Simulation summary

Compound & Space group & Theory & Result \\
\hline
ClOTi & No. 59 & r²SCAN+U+rVV10 & rms displacement at 298 K (Cl, a) 0.093 Å; rms displacement at 298 K (Cl, b) 0.164 Å; rms displacement at 298 K (Cl, c) 0.100 Å \\
O5UV & No. 57 & r²SCAN+U & rms displacement at 298 K (O, a) 0.100 Å; rms displacement at 298 K (O, b) 0.091 Å; rms displacement at 298 K (O, c) 0.095 Å \\
F6Mg2Zn & No. 164 & r²SCAN & rms displacement at 298 K (Mg, c) 0.103 Å; rms displacement at 298 K (Mg, perpendicular to c) 0.077 Å; rms displacement at 298 K (Zn, c) 0.112 Å; rms displacement at 298 K (Zn, perpendicular to c) 0.078 Å; rms displacement at 298 K (F, c) 0.101 Å; rms displacement at 298 K (F, perpendicular to c) 0.091 Å \\
Ba2Hf7O16 & R-3 & r²SCAN & rms displacement at 298 K (Ba, c) 0.064 Å; rms displacement at 298 K (Ba, perpendicular to c) 0.069 Å; rms displacement at 298 K (Hf, c) 0.052 Å; rms displacement at 298 K (Hf, perpendicular to c) 0.058 Å; rms displacement at 298 K (O, c) 0.070 Å; rms displacement at 298 K (O, perpendicular to c) 0.074 Å \\
B12Cs3H12I & No. 166 & r²SCAN & rms displacement at 298 K (Cs, c) 0.202 Å; rms displacement at 298 K (Cs, perpendicular to c) 0.220 Å; rms displacement at 298 K (B, c) 0.159 Å; rms displacement at 298 K (B, perpendicular to c) 0.157 Å; rms displacement at 298 K (H, c) 0.221 Å; rms displacement at 298 K (H, perpendicular to c) 0.216 Å \\
Sr2P2TeO9 & P-1 & r²SCAN & rms displacement at 298 K (Te, a) 0.076 Å; rms displacement at 298 K (Te, b) 0.079 Å; rms displacement at 298 K (Te, c) 0.080 Å; rms displacement at 298 K (O, a) 0.108 Å; rms displacement at 298 K (O, b) 0.107 Å; rms displacement at 298 K (O, c) 0.107 Å \\
FeGeSc & No. 189 & r²SCAN & rms displacement at 298 K (Sc, c) 0.082 Å; rms displacement at 298 K (Sc, perpendicular to c) 0.080 Å; rms displacement at 298 K (Fe, c) 0.080 Å; rms displacement at 298 K (Fe, perpendicular to c) 0.075 Å; rms displacement at 298 K (Ge, c) 0.066 Å; rms displacement at 298 K (Ge, perpendicular to c) 0.080 Å \\
GeO4Pd & No. 12 & r²SCAN+rVV10 & rms displacement at 298 K (Pd, a) 0.082 Å; rms displacement at 298 K (Pd, b) 0.049 Å; rms displacement at 298 K (Pd, c) 0.048 Å; rms displacement at 298 K (Ge, a) 0.094 Å; rms displacement at 298 K (Ge, b) 0.053 Å; rms displacement at 298 K (Ge, c) 0.053 Å \\
kagome-staircase Mn3O8V2 & - & r²SCAN+U & rms displacement at 298 K (O, a) 0.089 Å; rms displacement at 298 K (O, b) 0.088 Å; rms displacement at 298 K (O, c) 0.089 Å \\
AgCrMnS4 & No. 74 & r²SCAN & rms displacement at 298 K (Cr, a) 0.086 Å; rms displacement at 298 K (Cr, b) 0.081 Å; rms displacement at 298 K (Cr, c) 0.085 Å; rms displacement at 298 K (S, a) 0.090 Å; rms displacement at 298 K (S, b) 0.088 Å; rms displacement at 298 K (S, c) 0.090 Å \\
AlWO4 & C2/m & r²SCAN+U & rms displacement at 298 K (Al, a) 0.057 Å; rms displacement at 298 K (Al, b) 0.054 Å; rms displacement at 298 K (Al, c) 0.057 Å; rms displacement at 298 K (W, a) 0.045 Å; rms displacement at 298 K (W, b) 0.045 Å; rms displacement at 298 K (W, c) 0.045 Å \\
CuO6SrTe2 & No. 15 & r²SCAN & rms displacement at 298 K (Sr, a) 0.115 Å; rms displacement at 298 K (Sr, b) 0.116 Å; rms displacement at 298 K (Sr, c) 0.096 Å; rms displacement at 298 K (Cu, a) 0.120 Å; rms displacement at 298 K (Cu, b) 0.086 Å; rms displacement at 298 K (Cu, c) 0.099 Å \\